Computed values

formula & space group & system & functional & D(E) averaged from about 0.2 eV below to about 0.2 eV above E$_F$ [states/eV per atom] & E$_{strain}$ [meV per atom] & direction-averaged in-plane stress σ$_{ip}$ (positive for tension) [GPa] \\
\hline
intermetallic Ag$_2$CuSn & P2$_1$/m & (010) in-plane biaxial strain of -2.25%, no out-of-plane cell relaxation & r2SCAN & 0.235 & 12.63 & -5.369 \\